{"compound": "ordered GeSe0.25S0.75", "space_group": "P-1, triclinic", "system": "Mo_i center, an ordered alloy, in the growth that favours it most, with chemical potentials relative to the elements of -1.78 eV for Mo", "method": "r2SCAN+rVV10 with HSE06 band edges", "remark": "a lower state may be missing; not checked against measurements", "formation energy with Fermi level at valence band top (charge +3) [eV]": 2.23, "formation energy with Fermi level at valence band top (charge +2) [eV]": 2.56, "formation energy with Fermi level at valence band top (charge +1) [eV]": 3.51, "formation energy with Fermi level at valence band top (charge 0) [eV]": 4.16, "formation energy with Fermi level at valence band top (charge -1) [eV]": 5.36, "formation energy with Fermi level at valence band top (charge -2) [eV]": 6.44}
{"compound": "amorphous InGaZnO4 (a-InGaZnO4)", "system": "H atom (neighbours Zn at 1.82 Å (which has 3 O), In at 1.88 Å (3 O); nearest O at 2.48 and 2.75 Å) at an O vacancy with one H 2.7 Å away (charge 0; as H on metal; the missing O was bonded to 1 In, 1 Ga and 1 Zn; the metals nearest to the vacant site are In at 2.0 Å, Zn at 2.1 Å, Zn at 2.3 Å, Zn at 3.1 Å and In at 3.2 Å)", "method": "LAK on r2SCAN geometries", "remark": "not checked against measurements; a learned potential made the glass; the structure isn't a minimum in HSE06; it may ionize in a larger cell; this form is never the stable one in HSE06", "isotropic ¹H hyperfine coupling [MHz]": 157, "principal ¹H hyperfine value (smallest in size) [MHz]": 153, "principal ¹H hyperfine value (middle in size) [MHz]": 156, "principal ¹H hyperfine value (largest in size) [MHz]": 161}
{"compound": "MgO", "space_group": "Fm-3m", "system": "N on O's site next to Ti on Mg's site, charge +1, atom: N with 1 Ti at 1.82 Å and 5 Mg at 2.15 to 2.23 Å, part of the defect", "method": "r2SCAN ΔSCF", "remark": "such values missed their lab check", "core-level N 1s binding-energy shift (relative to N on O's site at charge -1) [eV]": 2.71, "initial-state part of the N 1s shift (relative to N on O's site at charge -1) [eV]": 3.08, "final-state (screening) part of the N 1s shift (relative to N on O's site at charge -1) [eV]": -0.37}
{"compound": "amorphous oxide of In and Ga in the atomic ratio 2:1", "system": "In atom (bonded to 5 O at 2.11 to 2.28 Å), defect-free, quenched sample 4", "method": "r2SCAN", "remark": "such values missed their lab check, which had only other elements; a learned potential made the glass", "quadrupole coupling C_Q of ¹¹⁵In [MHz]": 203, "field-gradient asymmetry η": 0.71}
{"compound": "hydroxylated monoclinic ZrO2(-111) surface (4.5 bridging OH/nm²)", "system": "surface Zr atom (bonded to 6 O, and to I of the adsorbate; 1.5 Å below the adsorbate-free surface's top heavy atom) beside intact adsorbed SiH2I2, coverage 0.75 per nm²", "method": "r2SCAN+rVV10", "remark": "at best metastable, as a reacted form is lower; a bond of the surface opens", "shortest bond length Zr-O [Å]": 2.04, "longest bond length Zr-O [Å]": 2.31, "bond length Zr-I (to the adsorbate) [Å]": 3.25}
{"compound": "reaction Al(CH2CHCH2)(N(CH3)2)* → Al(N(CH3)2)* + CH2CHCH2* on Al-terminated Ni2Al3(10-11)", "method": "harmonic transition-state theory on rev-vdW-DF2", "remark": "this method missed its lab check on barriers; the barrier may be too low, as DFT didn't follow the whole path", "log10 of the forward rate constant in s⁻¹ (200 °C)": 2.5, "log10 of the forward rate constant in s⁻¹ (300 °C)": 4.4, "log10 of the forward rate constant in s⁻¹ (400 °C)": 5.8, "log10 of the backward rate constant in s⁻¹ (300 °C, per site at unit coverages)": 5.1}
{"compound": "wurtzite gallium mononitride", "system": "Ru_Ga center, charge +2, spin 1/2, about Cs symmetry, nucleus: Ru with 4 N at 1.88 to 1.93 Å, part of the defect and with the most spin", "method": "DD-PBE0 on HSE06 geometries", "net spin on the atom (in its Voronoi cell) [electrons]": 0.628}
{"compound": "additional zirconium atom in the amorphous Si3N4 matrix", "system": "charge +3, Fermi level at mid-gap, mean over cells' lowest sites", "method": "PBEsol on r2SCAN geometries", "remark": "not checked against measurements; a learned potential made the glass; the guest binds to a flaw of the glass in some cells", "solution energy (against bulk Zr) [eV]": 1.43, "solution energy (against a free Zr atom) [eV]": -5.36}